When Mg2CuInSe4 (space group Cm) is calculated with r2SCAN+rVV10, the ΔH_f is -0.96 eV per atom. When CaCuIrZn (space group R3m, No. 160) is calculated with PBEsol+U, the DOS within ~0.2 eV of E_F is 0.430 states/eV per atom and the avg. Fermi velocity v_F is 5.194 10⁵ m/s. When Cs2I4Se (space group I4/mmm, No. 139) (+3% equibiaxial strain in (001), other strain components zero) is calculated with r2SCAN, the calculated VBM–CBM gap is 1.84 eV. When MgO2Sn (space group I4mm, No. 107) is calculated with LDA, the softest optical mode frequency at q = 0 (negative if unstable) is 222.8 cm⁻¹. When CdZn5STe2Se3 (space group Cm) is calculated with Stillinger-Weber (force field), the bulk modulus B is 72 GPa. We ran r2SCAN on Hg3S2Se (space group R3m) (remark: without LO-TO splitting) and found that its highest optical phonon frequency at Γ is 268 cm⁻¹. We ran PBE0 on FeSi2 (iron disilicide) (space group P42/mnm, No. 136) and found that its calculated min. direct gap is 2.615 eV. Measurements on FeSi2 (β, Cmce) find a smallest direct gap of 0.87 eV (298 K, optical measurements). When Hg2S5Te2Zn5 (space group R3m, No. 160) is calculated with Stillinger-Weber (force field), the softest optical mode frequency at q = 0 (negative if unstable) is 28.62 cm⁻¹. We ran PBEsol on BaCu2TiS3Se (space group P1) and found that its mean atomic volume is 22.5 Å3/atom. When AlLa2Si2 (space group Immm, No. 71) is calculated with OFR2, the mean atomic volume is 23.1 Å3/atom. We ran mBEEF on IrPt10Rh (space group I4/mmm, No. 139) (biaxial ε_∥ = -1.5%, (001) plane) and found that its DOS within ~0.4 eV of E_F is 1.419 states/eV per atom. When FeLaO6Sr2 (space group Fm-3m, No. 225) (keeping the Ba2LaFeO6 lattice) is calculated with MACE-MPA-0 (machine-learned potential) (remark: without LO-TO splitting), the highest optical phonon frequency at Γ is 559 cm⁻¹. When GeSe4Zn2 (space group I-42m, No. 121) is calculated with DD-r2SCANH, the calculated VBM–CBM gap is 2.84 eV. When AgGa6Zn (space group P4/mmm, No. 123) (keeping the MgZnGa6 lattice) is calculated with PBEsol, the DOS within ~0.2 eV of E_F is 0.372 states/eV per atom. We ran r2SCAN on Li3NbS3Te (space group R3m, No. 160) (biaxial ε_∥ = +1%, (0001) plane) and found that its length of lattice vector a is 9.118 angstrom, its unit-cell edge length c is 9.935 angstrom, its volumetric mass density is 2.351 g/cc, its mean nearest-neighbour distance is 2.390 angstrom, its shortest Te–neighbor distance in the first coordination shell is 2.618 angstrom and its longest center-to-vertex distance in the Te coordination polyhedron is 2.927 angstrom. When α-gallium oxide (space group R-3c, No. 167) is calculated with mBEEF, the calculated VBM–CBM gap is 3.33 eV. In the lab, it shows a band gap of 5.1 eV (α, corundum). We ran r2SCAN on KNbO4Rb2 (space group I-42m, No. 121) and found that its mean atomic volume is 23.5 Å3/atom. When AlBGa4N6 (space group R3, No. 146) (+2% strain along [0001], no Poisson relaxation) is calculated with r2SCAN, the static relative permittivity is 10.3. We ran PBEsol on SnSiGe2 (space group P-4m2) (at 1 GPa) and found that its mean atomic volume is 24.2 Å3/atom. We ran optB86b-vdW on AsN3Y4 (space group Pm-3m, No. 221) (remark: doubtful: the cell and its end members may not have kept one structure) and found that its YN–YAs mixing energy (Fm-3m endmembers as reference) is 409.4 meV atom⁻¹. We ran PBEsol+D3(BJ) on GaBNAs (space group P-6m2) (at 2 GPa) (remark: doubtful: it relaxed to a cell whose proportions differ from the given one's by over 8%) and found that its calculated VBM–CBM gap is 0.00 eV. When CsIF6 (cesium hexafluoroiodate(V)) (space group R-3m, No. 166) is calculated with HSE06, the single-crystal elastic constant C13 is 4.55 GPa, the single-crystal elastic constant C33 is 13.00 GPa, the single-crystal elastic constant C44 is 2.17 GPa, the Poisson's ratio (Voigt–Reuss–Hill average) is 0.371, the polycrystalline longitudinal elastic wave velocity v_l is 1.708 km s⁻¹ and the transverse sound velocity v_t of the polycrystalline aggregate is 0.773 km s⁻¹. When SSc2Si (space group R-3m, No. 166) is calculated with HSE06, the bulk modulus B is 84 GPa. We ran r2SCAN on K2Pd2PtTe4 (space group C2/m, No. 12) and found that its mean atomic volume is 31.1 Å3/atom.